Simulation summary

| Crystal | Symmetry | System | Functional | Remark | Bulk modulus K [GPa] | experiment |
|---|---|---|---|---|---|---|
| Fe7Co | R-3m | - | SevenNet-0 (machine-learned potential) | - | 93 | - |
| Cd6Hg2Se5Te3 | P3m1 | - | Stillinger-Weber (force field) | - | 48 | - |
| In₂Cd₂AuRu | P4/mmm | - | MACE-MPA-0 (machine-learned potential) | - | 63 | - |
| HgFeRh4Al2 | P4/mmm | - | HSE | - | 202 | - |
| AlCuTe₂ | Ama2 | - | MACE-MPA-0 (machine-learned potential) | - | 48 | - |
| Sn₂Ag₃Ni₃ | P4mm | - | PET-OMat-S (machine-learned potential) | doubtful: it relaxed to a cell whose proportions differ from the given one's by over 8% | 98 | - |
| PbMg₃H₂ | Cmcm | - | HISS | - | 50 | - |
| GdAg2In | P4/mmm | P4/mmm order with 67% unlike pairs | PET-OMat-S (machine-learned potential) | - | 58 | - |
| PbH₃Br | Cmc2₁ | - | rVV10 | - | 14 | - |
| Zn₄Au₂Sc₈MgLi | P2/m | - | PET-OMat-S (machine-learned potential) | - | 69 | - |
| Zn₂Ca₂Sr₃Ba₅ | I4mm | I4mm ordered phase, 53% dissimilar pairs | PET-OMat-S (machine-learned potential) | - | 12 | - |
| PbCu₄SiS₄Se₂ | Cm | - | PET-MAD-S 1.6 (machine-learned potential) | - | 64 | - |
| CO₂ | P4₂/mnm | - | PBEsol+D3(BJ) | - | 6 | CO2 (I, Pa-3): bulk modulus 6.1 GPa |
| NbS₂H | R3m | - | LDA | - | 64 | - |
| LaLiO₂ | P4/nmm | - | GGA-PBEsol | - | 100 | - |
| CuBa₂P₂ | Cmc2₁ | - | PET-MAD-S 1.6 (machine-learned potential) | - | 44 | - |
| Sc₂Ge₂S₇ | C2/m | - | MACE-MPA-0 (machine-learned potential) | - | 55 | - |
| SrB₂O₄ | Cccm | - | GGA-PBEsol | - | 102 | - |
| CuAlSTe | Ama2 | - | MACE-MPA-0 (machine-learned potential) | - | 53 | - |
| ordered ScAs₀.₅Sb₀.₅ | P6₃/mmc | - | GGA-PBEsol | - | 82 | - |
| Cd₃Mg₂S₂Te₃ | R3m | - | MACE-MPA-0 (machine-learned potential) | - | 39 | - |
| AlWMo₂ | P4/mmm | - | r²SCAN | - | 236 | - |
| RuTi₂ | P3̄m1 | - | r²SCAN | - | 175 | - |
| Sc2InAlN4 | Cm | - | GGA-PBEsol | - | 208 | - |